Computed values

In5AlN6 (P-4m2)
functional: PBEsol
V/N: 14.5 Å^3/atom

zinc blende InSb, Se substitutional on Sb, substituted fraction x = 1/16
functional: PBEsol
remark: doubtful
substitution energy E_sub: -0.51 eV

Si3C2Ge (I-4m2)
functional: MACE-MPA-0 (machine-learned potential)
bulk modulus B: 144 GPa

MoWS4 (P-6m2), Re substituting for Mo, under -1% of biaxial strain in the (0001) plane, 1 in 4
functional: LDA
remark: doubtful
net spin magnetic moment per cell: 0.004 μ_B
largest atomic spin magnetic moment: 0.002 μ_B